Task: estimate the PET-OMat-S (machine-learned potential) result for IrNiCu in I4mm, tetragonal.
Answer: lowest optical phonon at the zone centre (negative if imaginary) 133.7 cm⁻¹

Task: estimate the PET-OMAD-S (machine-learned potential) result for InB4Sb5 in Imm2.
Answer: lowest optical phonon at the zone centre (negative if imaginary) 53.26 cm⁻¹

Q: What does DFT-HSE06 give for BaAlGeF in P4/nmm?
A: The lowest optical phonon at the zone centre (negative if imaginary) is 55.30 cm⁻¹.

Task: estimate the HSE12s result for SnSiC in P-3m1, trigonal.
Answer: lowest optical phonon at the zone centre (negative if imaginary) 83.50 cm⁻¹

Q: What does AM05 give for V3Al in P4/mmm (-2.4% biaxial strain in the (100) plane)?
A: The lowest optical phonon at the zone centre (negative if imaginary) is 184.7 cm⁻¹.

Q: What does BLYP give for BaZrN2 in P4/nmm, tetragonal (under 4 GPa)?
A: The lowest optical phonon at the zone centre (negative if imaginary) is 77.45 cm⁻¹.

Task: estimate the DFT-r2SCAN result for AlB2-type yttrium disilicide (sheared by +2.4% between the [0001] and [1-100] axes).
Answer: lowest optical phonon at the zone centre (negative if imaginary) 134.4 cm⁻¹

Q: What does HISS give for Ba2PdCu in R3m?
A: The lowest optical phonon at the zone centre (negative if imaginary) is 52.09 cm⁻¹.

Q: What does MACE-MPA-0 (machine-learned potential) give for BeZnSnSiAs4 in I-4, tetragonal?
A: The lowest optical phonon at the zone centre (negative if imaginary) is 89.41 cm⁻¹.

Q: What does DFT-PBEsol give for Sr3FeCu2O6 in C2/m?
A: The lowest optical phonon at the zone centre (negative if imaginary) is 110.2 cm⁻¹.

Task: estimate the DFT-PBEsol result for Al3N2P in P3m1 (+1.5% shear strain between [0001] and [11-20]).
Answer: lowest optical phonon at the zone centre (negative if imaginary) 64.17 cm⁻¹

Task: estimate the WC result for MgCd2Bi2 in P-3m1, trigonal.
Answer: lowest optical phonon at the zone centre (negative if imaginary) 37.45 cm⁻¹